Within r2SCAN+rVV10, thorium nitride iodide (space group P4/nmm) is found to have a net magnetic moment of 0.0 μB per atom.
Cu2MgIn2S5 (space group Cm) was studied in DFT (r2SCAN), where its net magnetic moment equals 0.0 μB per atom.